1. NaGeS2 (P2/m): r2SCAN hole effective mass along the b axis 0.36 m_e, m_h* along a 8.0 m_e
2. Mg3K2Cl8 (C2/m): r²SCAN+rVV10 hole effective mass along the b axis 2.8 m_e, m_h* (2° from c) 9.3 m_e, hole effective mass at 2 degrees from the direction perpendicular to the bc plane 45 m_e
3. Pt9Ni2Ti (P4/mmm): r2SCAN calculated band gap 0.00 eV
4. BaAuGa2Ge (I-4m2): r2SCAN electric field gradient (EFG) V_zz at barium nuclei 0.18 ×10²¹ V/m², EFG asymmetry parameter η at the Ba site 0.00, Ba quadrupolar coupling constant C_Q (absolute value) 1.03 MHz, highest-frequency Ba NQR line 0.515 MHz, electric field gradient (EFG) V_zz at gallium nuclei 2.31 ×10²¹ V/m², EFG asymmetry parameter η at the Ga site 0.96
5. NbTl2CsF8 (P2/m): HSE06 calculated direct gap E_g^dir 3.81 eV, calculated E_g (with SOC) 3.77 eV, calculated minimum direct band gap with spin-orbit coupling 3.81 eV
6. PtMn3Nb2 (P6_3/mmc): r2SCAN N_4d(E_F) of Nb in states/(eV·Nb atom) 0.98, N_3d(E_F) of Mn in states/(eV·Mn atom) 0.43, N_5d(E_F) of Pt in states/(eV·Pt atom) 0.30
7. K3Na2TcO6 (C2/m): HSE06 calculated band gap 2.71 eV
8. Al2Pd4LaCa (P-6m2): r2SCAN free-carrier plasma energy without interband screening 5.05 eV, unscreened plasma energy (minimum over polarisation directions) 4.26 eV, lowest plasmon energy 11.66 eV, −ε′/ε″ (633 nm) 0.74, solar-weighted absorptance of an optically thick sample 35 %, luminous transmittance of a 10 nm thick film 48 %
9. AlGaAu (P4_2/mmc): r2SCAN position of the reflectivity dip 590 nm, dip reflectivity R_dip 37 %
10. Zn2GaAl9 (P4/mmm): r2SCAN average QTAIM atomic volume of Zn 17.4 Å^3, average QTAIM atomic volume of Ga 20.1 Å^3, average QTAIM atomic volume of Al 14.9 Å^3
11. SnPt2Mg8 (C2/m): r2SCAN absorptive part of the interband relative permittivity at 3 eV 9.2, absorptive part of the interband relative permittivity at 5 eV 3.8
12. Rh5Hf3 (Pbam): r2SCAN Hf 5d electron count per atom (filled states) 2.8, DOS-weighted average of E − E_F over occupied Hf 5d states -3.13 eV, Rh 4d electron count per atom (filled states) 8.3, DOS-weighted average of E − E_F over occupied Rh 4d states -2.79 eV
13. Cu2F3 (Imm2): r2SCAN volume magnetization μ_0M 0.19 T, Fermi-level spin polarization -100 %
14. Ag5Mg4 (P6_3/mcm): r2SCAN ρλ product along the least favorable axis 14.0 ×10⁻¹⁶ Ω m²
15. MnPO4F (P2_1/c): r²SCAN+U shifted to the HSE06 gap calculated absorption threshold measured from the band-gap energy 0.17 eV, direct optical absorption onset E_onset at 10 μm⁻¹ 3.14 eV, direct absorption coefficient at 589 nm 0.00 per μm, ideal solar conversion efficiency of a 0.5 micron thick PV cell without phonon-assisted absorption 11.0 %
16. PdCu2Te6 (P-31m): r²SCAN+rVV10 spectral extent of optical hyperbolicity 0.00 eV, mean ε2 over 800–2500 nm (interband only, no Drude term) 61
17. VCr2Mn (I4/mmm): r2SCAN site-projected magnetic moment of V -1.89 Bohr magnetons, site-projected magnetic moment of Mn 2.96 Bohr magnetons
18. Ti6N (P-31m): r2SCAN elastic stiffness C11 247 GPa, elastic stiffness C12 91.4 GPa, elastic stiffness C13 77.9 GPa, elastic stiffness C33 273 GPa, elastic stiffness C44 71.7 GPa, elastic stiffness C15 13.4 GPa
19. Zn3Cu2La3 (Cmcm): r2SCAN absorptive part of the interband relative permittivity at 0.5 eV 86, absorptive part of the interband relative permittivity at 0.75 eV 65, absorptive part of the interband relative permittivity at 1 eV 52, absorptive part of the interband relative permittivity at 1.25 eV 37, absorptive part of the interband relative permittivity at 1.5 eV 26, absorptive part of the interband relative permittivity at 2 eV 19
20. Rh14FeMg (P4/mmm): r2SCAN E_form -0.08 eV atom⁻¹
21. CrMnPt6 (P4/mmm): r2SCAN E_form -0.42 eV atom⁻¹
22. In2Mg2Ca (I4/mmm): r2SCAN (remark: elastically unstable) density 3.98 g/cm3
23. Al3ZnIr4 (Pmmm): r2SCAN electric field gradient (EFG) V_zz at zinc nuclei 1.41 ×10²¹ V/m², EFG asymmetry parameter η at the Zn site 0.47, Zn quadrupolar coupling constant C_Q (absolute value) 4.15 MHz, highest-frequency Zn NQR line 1.20 MHz
24. Sn2Ni8CoS2 (I-4m2): r2SCAN volume per atom 13.0 Å³/atom